Formula & Space group & System & Functional & Remark & Result \\
\hline
Ni2Cu3Al3 & P-62m & (10-10) surface, 16.8 Å film & PBEsol & doubtful: the k-mesh, or the interpolation on it, may be too coarse & DOS within ~0.2 eV of E$_{F}$ 0.420 states/eV per atom \\
Zn$_{2}$Mg$_{2}$Sr & I4/mmm, #139 & (100) face, 11.0 Å thin film & HSE06 & - & DOS within ~0.2 eV of E$_{F}$ 0.492 states/eV per atom \\
Pt$_{6}$Y$_{2}$P & R$\bar{3}$m, #166 & - & PBEsol & - & DOS within ~0.2 eV of E$_{F}$ 0.319 states/eV per atom; Hill-averaged shear modulus G$_{H}$ 70.57 GPa; polycrystalline Young's modulus (Hill) 189.0 GPa; C$_{11}$ 306.8 GPa; C$_{12}$ 129.9 GPa; C$_{13}$ 149.5 GPa \\
Al$_{3}$Ag & Pmmn, #59 & - & v2-sregTM & - & DOS within ~0.2 eV of E$_{F}$ 0.296 states/eV per atom \\
Y$_{3}$CTe & Cmcm, #63 & - & r2SCAN+SOC & - & DOS within ~0.2 eV of E$_{F}$ 0.669 states/eV per atom \\
SnPd$_{2}$Mn & Fm$\bar{3}$m, #225 & (110) face, 6.7 Å thin film & HSE06 & - & DOS within ~0.2 eV of E$_{F}$ 0.282 states/eV per atom; maximum local spin moment 4.615 μ_B \\
Ge$_2$Ni$_2$Tb & I4/mmm & - & PBEsol & - & DOS within ~0.2 eV of E$_{F}$ 1.895 states/eV per atom; spin polarization P close to the Fermi level -66.42 %; maximum local spin moment 5.912 μ_B \\
WAs & I4$_{1}$md, #109 & (110) face, 3.5 Å thin film & r2SCAN+rVV10 & - & DOS within ~0.2 eV of E$_{F}$ 0.831 states/eV per atom \\
Ag$_{7}$Pd$_{2}$ & P$\bar{3}$1m, #162 & (10$\bar{1}$0) face, 4.3 Å thin film & GAM & doubtful & DOS within ~0.2 eV of E$_{F}$ 0.267 states/eV per atom \\
Sn$_{2}$Cu & - & slab cut parallel to the (001) plane, t ≈ 12 Å, outermost Sn atoms replaced with Al & HSE06 & doubtful & DOS within ~0.2 eV of E$_{F}$ 0.417 states/eV per atom \\
Zn$_{2}$Ni$_{6}$C & Fm$\bar{3}$m, #225 & (111) face, 8.3 Å thin film & HSE06 & doubtful & DOS within ~0.2 eV of E$_{F}$ 0.342 states/eV per atom \\
Rh$_{5}$Fe$_{4}$Mg & P4/mmm, #123 & (110) face, 6.3 Å thin film & HSE03 & - & DOS within ~0.2 eV of E$_{F}$ 0.405 states/eV per atom; spin polarization P close to the Fermi level -49.67 %; maximum local spin moment 3.667 μ_B \\
Sc$_{5}$As$_{4}$Se & Immm, #71 & (010) face, 10.8 Å thin film & rev-vdW-DF2 & - & DOS within ~0.2 eV of E$_{F}$ 0.250 states/eV per atom \\
Sc$_{4}$S & R$\bar{3}$m, #166 & - & HSE12s & - & DOS within ~0.2 eV of E$_{F}$ 1.069 states/eV per atom \\
InPd$_{3}$ & P6$_{3}$/mmc, #194 & (0001) face, 6.8 Å thin film & MS-PBEl & doubtful & DOS within ~0.2 eV of E$_{F}$ 0.866 states/eV per atom \\
full-Heusler SnPd$_{2}$Hf & - & (110) face, 9.2 Å thin film & HSE06 & - & DOS within ~0.2 eV of E$_{F}$ 0.401 states/eV per atom \\
BaRhPt2Ga4 & R-3m & (10-10) surface, 3.7 Å film & r2SCAN & doubtful & DOS within ~0.2 eV of E$_{F}$ 0.576 states/eV per atom \\
GaPd$_{2}$Sc & P6$_{3}$/mmc, #194 & (11$\bar{2}$0) face, 10.6 Å thin film & BEEF-vdW & - & DOS within ~0.2 eV of E$_{F}$ 0.598 states/eV per atom \\
Co2PtSi2 & - & (100) film, about 13 Å thick (on the ordered crystal's own axes) & HISS & - & DOS within ~0.2 eV of E$_{F}$ 0.372 states/eV per atom \\
SnSc$_{2}$N & - & slab cut parallel to the (11$\bar{2}$0) plane, thickness t ≈ 10 Å (ordered-cell indices), Y substitution at the outermost Sc sites & PBEsol & - & DOS within ~0.2 eV of E$_{F}$ 0.492 states/eV per atom \\
NbPd3Zn2 & P4/mmm & - & optPBE-vdW & - & DOS within ~0.2 eV of E$_{F}$ 0.396 states/eV per atom \\
SnCu$_{2}$Te$_{3}$ & Imm2, #44 & - & LDA & - & DOS within ~0.2 eV of E$_{F}$ 0.152 states/eV per atom \\
CoSrGe$_{2}$ & R$\bar{3}$m, #166 & (11$\bar{2}$0) face, 6.0 Å thin film & vdW-DF-cx & - & DOS within ~0.2 eV of E$_{F}$ 0.814 states/eV per atom \\
Sr3Ti2O6 & I4/mmm & (101) surface, 3.8 Å film & AM05 & - & DOS within ~0.2 eV of E$_{F}$ 1.097 states/eV per atom \\
GaZn$_{2}$Au$_{2}$Sc & P$\bar{3}$m1, #164 & (11$\bar{2}$0) face, 8.9 Å thin film & HISS & - & DOS within ~0.2 eV of E$_{F}$ 0.260 states/eV per atom \\
Hf6NO & R-3 & - & HISS & - & DOS within ~0.2 eV of E$_{F}$ 0.271 states/eV per atom \\
Sc3IrGa2Al3 & P-62m & (10-10) surface, 11.5 Å film & PBEsol & - & DOS within ~0.2 eV of E$_{F}$ 0.672 states/eV per atom \\
Sn$_{2}$AgAu & P2$_{1}$/m, #11 & (001) face, 21.1 Å thin film & PBEsol & doubtful & DOS within ~0.2 eV of E$_{F}$ 0.380 states/eV per atom \\
Rh$_{2}$SrAs$_{2}$ & I4/mmm, #139 & (101) face, 19.1 Å thin film & r2SCAN & - & DOS within ~0.2 eV of E$_{F}$ 0.485 states/eV per atom \\
PdV & P4/nmm, #129 & - & HSE06 & - & DOS within ~0.2 eV of E$_{F}$ 0.761 states/eV per atom \\
Pt2PdB & Cmcm & (100) surface, 6.7 Å film & PBEsol & doubtful & DOS within ~0.2 eV of E$_{F}$ 0.449 states/eV per atom \\
VPtSe3Te & Pm & sheet, 1 layer & r2SCAN+D3(BJ) & - & DOS within ~0.2 eV of E$_{F}$ 0.063 states/eV per atom; spin polarization P close to the Fermi level 1.46 %; maximum local spin moment 1.292 μ_B \\